monoclinic Na2Er2B2TeO10 in P21/c, T/K = 300 / DFT (r2SCAN) / frequency below which heat is carried in 100 nm grains (50%): 65 cm-1 / frequency below which heat is carried in 100 nm grains (90%): 194 cm-1
tetragonal magnesium molybdate in I41/amd, holes / r2SCAN+SOC / highest power factor over relaxation time (300 K): 33 ×10¹⁰ W/(m K² s) / highest power factor over relaxation time (600 K): 51 ×10¹⁰ W/(m K² s) / highest power factor over relaxation time (900 K): 57 ×10¹⁰ W/(m K² s)
tetragonal calcium chromate in I41/a / DFT (r2SCAN) / highest phonon frequency: 990 cm-1 / highest longitudinal phonon frequency at gamma: 990 cm-1 / mean phonon frequency: 401 cm-1 / Debye temperature of the mean phonon frequency: 769 K / widest phonon gap: 406 cm-1 / zero point energy: 74.5 meV/atom
tetragonal inverse spinel magnesium orthostannate, T/K = 600 / DFT (r2SCAN) / lattice thermal conductivity: 7.7 W/(m K) / isotopically pure lattice thermal conductivity: 7.8 W/(m K) / lattice thermal conductivity in 100 nm grains: 4.5 W/(m K) / lattice thermal diffusivity: 2.3 mm²/s / isochoric heat capacity: 3.31 MJ/(m³ K) / heat capacity weighted anharmonic linewidth percent of frequency: 2.1